Calculated properties

When Ru3Pt2 (C2/m) is calculated with r2SCAN, the volume is 14 Å³/atom.
We ran r2SCAN on Ti4BBi2 (I4/m) and found that its elastic constant (C11) is 159 GPa, its elastic constant (C12) is 38.0 GPa, its elastic constant (C13) is 53.8 GPa, its elastic constant (C33) is 158 GPa, its elastic constant (C44) is 50.7 GPa and its elastic constant (C66) is 49.8 GPa.
We ran r2SCAN on Nb3Sc2MgN6 (C2/m) and found that its volume is 11 Å³/atom.
We ran r²SCAN+rVV10 on C20H22N4O6 (P-1) and found that its bulk modulus is 14 GPa.
When SnRhCa2Ge (C2/m) is calculated with r2SCAN, the unscreened plasma energy of free electrons is 3.19 eV, the least unscreened plasma energy over polarisations is 2.36 eV, the lowest plasmon is 12.87 eV, the sunlight absorbed by an opaque piece is 48 %, the daylight through a 10 nm film is 34 % and the width of hyperbolic range is 0.00 eV.
We ran r2SCAN on AlZn2La8 (C2/m) and found that its resistivity times mean free path along worst axis is 28.2 ×10⁻¹⁶ Ω m².
When Al10NiLa2 (I4/mmm) is calculated with r2SCAN, the volume is 20 Å³/atom.
When Bi2SnY4 (I-42d) is calculated with r²SCAN+rVV10, the site moments (Y) is 0.25 μB, the site moments (Sn) is -0.07 μB and the site moments (Bi) is -0.05 μB.
We ran r2SCAN on Cu3IrSc4 (P4/mmm) and found that its colour CIELAB (L*) is 70, its colour CIELAB (a*) is 1, its colour CIELAB (b*) is 12 and its colour CIELAB (C*) is 12.
We ran r²SCAN+rVV10 on C4H6ON2S2 (P-1) and found that its bulk modulus is 12 GPa.
When Ga4Pd3RhY2 (P-4m2) is calculated with r2SCAN, the states at the Fermi level per eV per atom of its element (Y 4d) is 0.87, the states at the Fermi level per eV per atom of its element (Rh 4d) is 0.38, the states at the Fermi level per eV per atom of its element (Pd 4d) is 0.24, the states at the Fermi level per eV per atom of its element (Ga 4s) is 0.048 and the states at the Fermi level per eV per atom of its element (Ga 4p) is 0.57.
When Gd2LiAsS2 (Immm) is calculated with r2SCAN, the electron density of states mass is 0.48 m_e, the effective density of conduction states at 300 K is 8.4e+18 per cm³, the distance to the next conduction band of its spin is 0.96 eV, the hole mass is 0.54 m_e, the hole density of states mass is 0.79 m_e and the effective density of valence states at 300 K is 1.8e+19 per cm³.
When Np2AcCs3O9 (P-3m1) is calculated with r2SCAN, the mean electron mass is 7.10 m_e.
When ScNi2B2C (I4/mmm) is calculated with r2SCAN, the bulk modulus is 211 GPa.
When Pd8SbTe2 (C2/m) is calculated with r2SCAN, the absorption of a small sphere in water (400 to 700 nm) is 19 μm²/μm³ and the absorption of a small sphere in water (700 to 1350 nm) is 4.6 μm²/μm³.
When YCo2SnC (Cmcm) is calculated with r2SCAN, the band centre from the Fermi level (filled shells, Sn 5p) is -3.25 eV, the electrons per atom (filled shells, C 2p) is 3.2 and the band centre from the Fermi level (filled shells, C 2p) is -4.23 eV.